Q: What does DFT (r2SCAN) give for a Zn atom (bonded to 4 O; 2.76 Å from the defect) at interstitial H (charge -1; as a hydroxyl; nearest metals Zn at 2.5 Å, In at 2.5 Å, In at 2.7 Å, Zn at 2.7 Å and Zn at 2.8 Å) in amorphous InGaZnO₄ generated with a cooling rate of 270 K/ps (remark: such values missed their lab check; a learned potential made the glass; the structure isn't a minimum in HSE06; it may ionize in a larger cell; metals trap two of the electrons, and in HSE06 such forms are almost never as stable as charge +1; includes a lasting rearrangement of the glass)?
A: The C_Q(⁶⁷Zn) is 23.7 MHz and the ηQ is 0.69.